Simulation summary

grain boundary diffusion of C along the Σ7 (321)[-111] symmetric tilt boundary in fcc Au by RPBE (remark: the same calculation in r2SCAN missed its lab check) → energy barrier for interstitial carbon migration parallel to [-111] 0.62 eV, energy barrier for interstitial carbon migration parallel to [1-45] 0.62 eV
C diffusion along the coincidence interface of Mo(110) with two sheets of graphene, matched at 16:22 surface cells, rotated by 6.2°, graphene strained by -0.1% and -2.6% by r2SCAN+rVV10 (remark: the same calculation in r2SCAN missed its lab check; an idealized interface; some host atoms leave their sites in the lowest form) → energy barrier for interstitial carbon migration parallel to [-111] 1.89 eV, energy barrier for interstitial carbon migration parallel to [1-12] 1.89 eV
carbon diffusing along a symmetric Σ3 (112)[1-10] tilt boundary in FCC copper by GGA-PBEsol (remark: the same calculation in r2SCAN missed its lab check) → energy barrier for interstitial carbon migration parallel to [1-10] 0.59 eV, energy barrier for interstitial carbon migration parallel to [11-1] 1.39 eV